Within DFT-r2SCAN, Rb₂MgGeTe₄ in I4̄2m ((100) biaxial strain, ε = -1.6%) is found to have an energy relative to the unstrained structure of 2.550 meV/atom and a half-trace of the in-plane stress tensor (compression negative) of -0.727 GPa.
CdHgZn₂Se₄ in I4̄ was studied in DFT-PBEsol, where its calculated energy gap equals 0.4 eV.
Within rVV10, AlAsGeSe in P3m1 (remark: without LO-TO splitting) is found to have a highest phonon wavenumber at q = 0 (without LO–TO splitting) of 389 cm^-1.
Within DFT-HSE06, V₂Cr₃ in I4/mmm ((110) biaxial strain, ε = -1%) is found to have a volume of 12 A^3/atom.
TiCrN2 in C2/m was studied in DFT-HSE06 (remark: doubtful), where its net magnetization equals 0.5 μB per atom.
Within DFT-PBEsol, delafossite YCuO2 in R-3m (+2% uniaxial strain along [11-20], other dimensions held) (remark: without LO-TO splitting) is found to have a highest phonon wavenumber at q = 0 (without LO–TO splitting) of 663 cm^-1.
Within DFT-r2SCAN, NaLiSnO3 in C2 is found to have a density ρ of 4.067 g/cc, a mean nearest-neighbour distance of 2.025 Å, a cell parameter a of 9.857 Å, a length of lattice vector b of 6.586 Å, a lattice parameter c of 5.688 Å and an interaxial angle β in the conventional cell of 119.6 deg.
Hg₃Zn₅S₅Se₃ in P3m1 ((0001) biaxial strain, ε = -2.4%) was studied in Stillinger-Weber (force field) (remark: without LO-TO splitting), where its highest phonon wavenumber at q = 0 (without LO–TO splitting) equals 458 cm^-1.
GaBAs2 in R3m (at 2.5 GPa) was studied in r2SCAN+D3(BJ), where its calculated energy gap equals 0.6 eV.
Within DFT-HSE06, BaHfV₂O₈ in P3̄m1 (remark: without LO-TO splitting) is found to have a highest phonon wavenumber at q = 0 (without LO–TO splitting) of 1007 cm^-1.
Na₂ScInCl₆ in R3 was studied in r2SCAN+SOC, where its electron band mass equals 3.04 m₀.
Within DFT (LDA), Cd₆SSe₅ in P3m1 is found to have a calculated energy gap of 0.4 eV.
ScInS₂ in R3̄m was studied in TM, where its electron band mass equals 0.81 m₀.
Na₅H₄Cl in Immm was studied in SevenNet-0 (machine-learned potential), where its VRH shear modulus G equals 10.64 GPa, its E_VRH equals 27.56 GPa, its Poisson's ratio (Hill) equals 0.294, its longitudinal sound velocity v_l (polycrystalline) equals 4.859 km/s, its S-wave velocity of the polycrystalline material equals 2.623 km/s and its elastic Debye temperature θ_D equals 341.9 K.
RbNaPH in P3m1 was studied in DFT-r2SCAN, where its volume equals 25 A^3/atom.
Sc₂NbGaC in P4/mmm was studied in WC, where its volume equals 17 A^3/atom.
HfSn₃O₈ in I4̄2m was studied in DFT-r2SCAN, where its calculated energy gap equals 2.5 eV.
Sc₂InYN₄ in P2/m was studied in DFT-PBEsol, where its volume equals 12 A^3/atom.
MgCdSnS₃ in Cm was studied in DFT-r2SCAN, where its volume equals 21 A^3/atom.
Zn₃Ge₅ in R3̄m was studied in DFT-HSE06, where its calculated energy gap equals 0.0 eV.
CuNbAl₂ in P4/mmm was studied in DFT-PBEsol, where its lowest optical-branch frequency at the BZ center (negative for an imaginary mode) equals 141.6 cm^-1, its ab-plane electron-phonon resistivity at 300 K equals 8.139 μΩ·cm, its phonon-limited resistivity along the c axis at 300 K equals 7.293 μΩ·cm, its electron-phonon coupling constant λ equals 0.146 and its electron MFP at 300 K equals 22.63 nm.
Within DFT-PBEsol, Mg2SrS3 in P-3m1 is found to have a VRH shear modulus G of 41.10 GPa, an E_VRH of 102.5 GPa, an elastic tensor component C11 of 116.4 GPa, an elastic tensor component C12 of 42.30 GPa and an elastic tensor component C13 of 41.23 GPa.
Within DFT-PBEsol, CdIn₂GeO₆ in R3 is found to have a calculated energy gap of 1.0 eV.
Within r2SCAN+rVV10, TiWS₂Te₂ in P6̄m2 is found to have a lowest optical-branch frequency at the BZ center (negative for an imaginary mode) of 30.57 cm^-1.
Zn₅S₂SeTe₂ in Cm was studied in PET-OMat-S (machine-learned potential), where its ΔE_f equals -0.6 eV/atom.
Within DFT-PBEsol, Li₂CuRh₃S₆ in R3̄ (remark: doubtful: the cell and its end members may not have kept one structure) is found to have an energy relative to the composition-weighted average of LiRhS₂ and CuRhS₂ in their P3̄m1 forms of 4.206 meV/atom.
Within DFT-PBEsol, NbPdSi in I4mm is found to have a lowest optical-branch frequency at the BZ center (negative for an imaginary mode) of 125.9 cm^-1, an ab-plane electron-phonon resistivity at 300 K of 51.10 μΩ·cm, a phonon-limited resistivity along the c axis at 300 K of 138.0 μΩ·cm, an electron-phonon coupling constant λ of 1.155 and an electron MFP at 300 K of 2.997 nm.
Within PBE0, YAlN₂ in P3m1 is found to have a calculated energy gap of 3.6 eV.
HfSn₃Zr₄O₂ in Fmmm was studied in mBEEF, where its DOS near E_F (about ±0.2 eV) equals 0.481 states/eV per atom.
SrCo2Ga2 in I4/mmm was studied in DFT-HSE06 (remark: without LO-TO splitting), where its highest phonon wavenumber at q = 0 (without LO–TO splitting) equals 298 cm^-1.
Within DFT-r2SCAN, MgPtPd₂ in P4/mmm ((001) biaxial strain, ε = -1%) is found to have a cell parameter a of 3.912 Å, a lattice parameter c of 3.944 Å, a density ρ of 11.89 g/cc, a mean nearest-neighbour distance of 2.766 Å, a shortest center-to-vertex distance in the Pt coordination polyhedron of 2.766 Å and a maximum first-shell bond length around platinum of 2.778 Å.
ZrTiAg₂In₂ in P4̄m2 was studied in DFT-HSE06, where its calculated energy gap equals 0.2 eV.